{"compound": "YSc2N3", "space_group": "P2/m", "system": "neutral yttrium vacancy (V_Y), 24 atoms per supercell, pure elements as reference", "method": "PW91", "remark": "doubtful: it includes the strain energy of another functional's geometry", "defect formation enthalpy ΔHf [eV]": 8.81}
{"compound": "hexagonal pentatantalum trisilicide", "space_group": "P63/mcm", "system": "neutral tantalum vacancy (V_Ta) (8-fold site), supercell of 32 atoms, under tantalum-rich conditions", "method": "BLYP", "remark": "doubtful: it includes the strain energy of another functional's geometry", "defect formation enthalpy ΔHf [eV]": 0.25}
{"compound": "CdHgZn2S4", "space_group": "P3m1", "system": "neutral Cd-on-Hg antisite, 32-atom cell, from the pure elements", "method": "GGA-PBEsol", "defect formation enthalpy ΔHf [eV]": -0.88}
{"compound": "LaYTa2O8", "space_group": "C2", "system": "neutral tantalum vacancy (V_Ta) (site 2 of 2), 24 atoms per supercell, pure elements as reference", "method": "AM05", "remark": "doubtful: it includes the strain energy of another functional's geometry", "defect formation enthalpy ΔHf [eV]": 13.06}
{"compound": "β-TaNO", "space_group": "P21/c", "system": "neutral oxygen interstitial (O_i), 24 atoms per supercell, pure elements as reference", "method": "GGA-PBE", "defect formation enthalpy ΔHf [eV]": 1.92}
{"compound": "CaO (calcium oxide)", "space_group": "I4/mmm", "system": "neutral interstitial lithium (Li_i), (001) biaxial strain ε = +3%, 32-atom cell, O-rich limit", "method": "GGA-PBE", "defect formation enthalpy ΔHf [eV]": 2.60}
{"compound": "Cu", "space_group": "Fm-3m", "system": "neutral N interstitial, 27-atom cell, from the pure elements", "method": "PET-MAD-S 1.6 (machine-learned potential)", "defect formation enthalpy ΔHf [eV]": 2.00}
{"compound": "WMoSi4", "space_group": "P21/m", "system": "neutral Si vacancy (next to 3 Mo, 5 Si and 2 W), 24-atom cell, from the pure elements", "method": "GGA-PBEsol", "defect formation enthalpy ΔHf [eV]": 3.21}
{"compound": "Ti3CN2", "space_group": "C2/m", "system": "neutral Ti vacancy (site 2 of 4), 36-atom cell, from the pure elements", "method": "GGA-PBEsol", "defect formation enthalpy ΔHf [eV]": 5.20}
{"compound": "WMoSeTe3", "space_group": "P3m1", "system": "neutral Te vacancy (site 1 of 3), 24-atom cell, from the pure elements", "method": "PET-OMat-S (machine-learned potential)", "remark": "doubtful: it includes the strain energy of another functional's geometry", "defect formation enthalpy ΔHf [eV]": 2.39}
{"compound": "CsNaH2O2", "space_group": "Pm", "system": "neutral sodium vacancy (V_Na), 48 atoms per supercell, pure elements as reference", "method": "MS2", "remark": "doubtful: it includes the strain energy of another functional's geometry", "defect formation enthalpy ΔHf [eV]": 3.12}
{"compound": "LiMnNbO4", "space_group": "P4322", "system": "neutral Mn vacancy, 28-atom cell, from the pure elements", "method": "GGA-PBE", "defect formation enthalpy ΔHf [eV]": 1.59}
{"compound": "TaWMo2Se8", "space_group": "Pmm2", "system": "neutral molybdenum interstitial (Mo_i), 24 atoms per supercell, pure elements as reference", "method": "MACE-MPA-0 (machine-learned potential)", "remark": "doubtful: it includes the strain energy of another functional's geometry", "defect formation enthalpy ΔHf [eV]": 3.15}
{"compound": "As4S3Se3", "system": "neutral sulfur vacancy (V_S) (site 2 of 3) in a sheet, 30 atoms per supercell, pure elements as reference", "method": "GGA-PBE", "defect formation enthalpy ΔHf [eV]": 1.02}
{"compound": "RuWN2", "space_group": "P3m1", "system": "neutral nitrogen vacancy (V_N) (next to 1 Ru and 3 W), 36 atoms per supercell, pure elements as reference", "method": "GGA-PBE", "defect formation enthalpy ΔHf [eV]": 0.79}
{"compound": "GeSn3O8", "space_group": "P2/m", "system": "neutral Sn vacancy (site 1 of 2), 48-atom cell, from the pure elements", "method": "r²SCAN", "defect formation enthalpy ΔHf [eV]": 13.17}
{"compound": "ZrTiInN", "space_group": "P-6m2", "system": "neutral indium vacancy (V_In) (next to 6 In and 6 Ti), 32 atoms per supercell, pure elements as reference", "method": "GGA-PBE", "defect formation enthalpy ΔHf [eV]": 2.16}
{"compound": "Pd (palladium)", "system": "neutral interstitial nitrogen (N_i), 27 atoms per supercell, pure elements as reference", "method": "r²SCAN", "defect formation enthalpy ΔHf [eV]": 1.33}
{"compound": "α-quartz silica", "space_group": "P3121", "system": "neutral interstitial lithium (Li_i), supercell of 27 atoms, under silicon-rich conditions", "method": "GGA-PBE", "defect formation enthalpy ΔHf [eV]": 1.35}
{"compound": "rhombohedral Al4C3", "space_group": "R-3m", "system": "neutral Cu interstitial, 28-atom cell, C-rich", "method": "PW91", "remark": "doubtful: it includes the strain energy of another functional's geometry", "defect formation enthalpy ΔHf [eV]": 3.27}
{"compound": "L11 PtCu", "space_group": "R-3m", "system": "neutral Pt vacancy, 32-atom cell, Cu-rich", "method": "PET-OMat-S (machine-learned potential)", "defect formation enthalpy ΔHf [eV]": 1.62}
{"compound": "GeSi4", "space_group": "R3m", "system": "neutral Ge vacancy (site 2 of 2), 30-atom cell, Si-rich", "method": "SevenNet-0 (machine-learned potential)", "defect formation enthalpy ΔHf [eV]": 2.25}
{"compound": "Al3In", "space_group": "I4/mmm", "system": "neutral indium vacancy (V_In), supercell of 36 atoms, under indium-rich conditions", "method": "GGA-PBEsol", "remark": "doubtful: it includes the strain energy of another functional's geometry", "defect formation enthalpy ΔHf [eV]": 0.63}
{"compound": "NbP (niobium phosphide)", "space_group": "P-6m2", "system": "neutral interstitial oxygen (O_i), supercell of 36 atoms, under niobium-rich conditions", "method": "MACE-MPA-0 (machine-learned potential)", "defect formation enthalpy ΔHf [eV]": -0.25}
{"compound": "Cu2HfP2", "space_group": "P-3m1", "system": "neutral copper interstitial (Cu_i), 30 atoms per supercell, pure elements as reference", "method": "PET-MAD-S 1.6 (machine-learned potential)", "defect formation enthalpy ΔHf [eV]": 0.83}
{"compound": "Ti4Mo4C5", "space_group": "Cm", "system": "neutral titanium vacancy (V_Ti) (site 1 of 3), 26 atoms per supercell, pure elements as reference", "method": "GGA-PBE", "defect formation enthalpy ΔHf [eV]": 4.60}
{"compound": "ZrTa2C3", "space_group": "P-3m1", "system": "neutral carbon vacancy (V_C) (next to 3 Ta and 3 Zr), 24 atoms per supercell, pure elements as reference", "method": "DFT-LDA", "remark": "doubtful: it includes the strain energy of another functional's geometry", "defect formation enthalpy ΔHf [eV]": 1.31}
{"compound": "Sn3Ge3Si4", "space_group": "Cm", "system": "neutral tin vacancy (V_Sn) (next to 4 Ge), 30 atoms per supercell, pure elements as reference", "method": "GGA-PBE", "remark": "doubtful", "defect formation enthalpy ΔHf [eV]": 1.56}
{"compound": "Hf4ZrN5", "space_group": "I4/m", "system": "neutral N vacancy (next to 5 Hf and 1 Zr), 30-atom cell, from the pure elements", "method": "r2SCAN+rVV10", "remark": "doubtful: it includes the strain energy of another functional's geometry", "defect formation enthalpy ΔHf [eV]": 3.83}
{"compound": "Ga4Se3S", "space_group": "Imm2", "system": "neutral Ga vacancy (site 1 of 4), 32-atom cell, from the pure elements", "method": "DFT-LDA", "remark": "doubtful: it includes the strain energy of another functional's geometry", "defect formation enthalpy ΔHf [eV]": 2.37}
{"compound": "YScInN3", "space_group": "P3m1", "system": "neutral scandium-on-indium antisite (Sc_In), 24 atoms per supercell, pure elements as reference", "method": "SevenNet-0 (machine-learned potential)", "defect formation enthalpy ΔHf [eV]": -4.59}
{"compound": "Zr2InC MAX phase", "system": "neutral interstitial nitrogen (N_i), 32 atoms per supercell, pure elements as reference", "method": "PET-OMat-S (machine-learned potential)", "defect formation enthalpy ΔHf [eV]": -0.38}